Task: estimate the r2SCAN meta-GGA result for Fe₃AlSi₂ (#191).
Answer: magnetization M 0.79 μ_B/atom

Task: estimate the r2SCAN meta-GGA result for Fe₅Co₆Al (#71).
Answer: magnetization M 2.07 μ_B/atom

Task: estimate the HSE06 hybrid DFT result for Co₄V₂SiGe₃ (#38) (remark: doubtful: the cell isn't fully relaxed).
Answer: magnetization M 0.96 μ_B/atom

Q: What does r2SCAN meta-GGA give for IrCo4 (I4/mmm)?
A: The magnetization M is 1.59 μ_B/atom.

Task: estimate the DFT (PBEsol) result for Zr₃Co₂Au (#123).
Answer: magnetization M 0.00 μ_B/atom

Task: estimate the r2SCAN meta-GGA result for MgCeSn₂ (#121).
Answer: magnetization M 0.24 μ_B/atom

Task: estimate the DFT-LDA result for the (111) surface of CmPd₃ (#221) (9.4 Å film) (remark: not the ground state).
Answer: magnetization M 1.75 μ_B/atom

Task: estimate the HISS result for Ti₄Cu₅Ag (#65).
Answer: magnetization M 0.41 μ_B/atom

Task: estimate the r2SCAN meta-GGA result for the (010) surface of Ca2FeReO6 (P21/c) (11.1 Å film) (remark: doubtful).
Answer: magnetization M 0.11 μ_B/atom

Q: What does HSE06 hybrid DFT give for Cs₂RbMnO₄ (#44)?
A: The magnetization M is 0.25 μ_B/atom.

Task: estimate the DFT (PBEsol) result for the (100) surface of DyRuAsO (#129) (4.0 Å film).
Answer: magnetization M 1.25 μ_B/atom

Q: What does MS-B86bl give for the (100) surface of Ca4FeO5 (I4/m) (14.7 Å film)?
A: The magnetization M is 0.40 μ_B/atom.